First-principles data

crystal  case  theory  remark  result
antiparallel bilayer of PtSe2 on HfS2 midway between AbC AcB and AbC BaC stacking  sites lettered from the bottom, anions in capitals, strained to a common lattice  DFT-LDA  not checked against measurements  total energy relative to the AbC AcB stacking 23.64 meV per unit cell; vertical distance between the nearest atomic planes of adjacent layers 3.016 angstrom; electrostatic potential of the top vacuum region relative to the bottom one -9.6 mV
bilayer HfSe2 (antiparallel, midway between AbC AcB and AbC BaC)  at +2% biaxial strain, sites lettered from the bottom, anions in capitals  DFT-LDA  not checked against measurements  total energy relative to the AbC AcB stacking 12.57 meV per unit cell; vertical distance between the nearest atomic planes of adjacent layers 3.075 angstrom
antiparallel bilayer of SnS2 with its upper layer shifted 1/6 of the cell's long diagonal from AbC CbA stacking  at -2% biaxial strain, sites lettered from the bottom, anions in capitals, AbC AcB is at 1/3  r²SCAN+rVV10  not checked against measurements  total energy relative to the AbC AcB stacking 43.08 meV per unit cell; vertical distance between the nearest atomic planes of adjacent layers 3.492 angstrom; electrostatic potential of the top vacuum region relative to the bottom one -0.2 mV
antiparallel bilayer of PtSe2 on SnS2 midway between AbC AcB and AbC BaC stacking  sites lettered from the bottom, anions in capitals, strained to a common lattice  rev-vdW-DF2  not checked against measurements; sensitive to the choice of valence shells  total energy relative to the AbC AcB stacking 24.26 meV per unit cell; vertical distance between the nearest atomic planes of adjacent layers 3.065 angstrom
antiparallel ZrSe2 homobilayer with the stacking sequence AbC CbA  at -2% biaxial strain, sites lettered from the bottom, anions in capitals  DFT-LDA  not checked against measurements; rough, as the gap is nearly or fully closed  total energy relative to the AbC AcB stacking 57.72 meV per unit cell; vertical distance between the nearest atomic planes of adjacent layers 3.397 angstrom
an antiparallel bilayer of PtS2 on HfS2 in AbC CbA stacking  sites lettered from the bottom, anions in capitals, strained to a common lattice  DFT-LDA  not checked against measurements  total energy relative to the AbC AcB stacking 71.89 meV per unit cell; vertical distance between the nearest atomic planes of adjacent layers 3.455 angstrom; electrostatic potential of the top vacuum region relative to the bottom one 183.8 mV
an antiparallel bilayer of HfS2 in AbC CbA stacking  at -2% biaxial strain, sites lettered from the bottom, anions in capitals  HSE06-D3(BJ) on r²SCAN+rVV10 geometries  not checked against measurements; sensitive to the layer spacing, which this method didn't relax  total energy relative to the AbC AcB stacking 94.99 meV per unit cell
antiparallel bilayer of PtSe2 with its upper layer shifted 1/6 of the cell's long diagonal from AbC CbA stacking  sites lettered from the bottom, anions in capitals, AbC AcB is at 1/3  r²SCAN+rVV10  not checked against measurements  total energy relative to the AbC AcB stacking 74.15 meV per unit cell; vertical distance between the nearest atomic planes of adjacent layers 3.510 angstrom; electrostatic potential of the top vacuum region relative to the bottom one 11.3 mV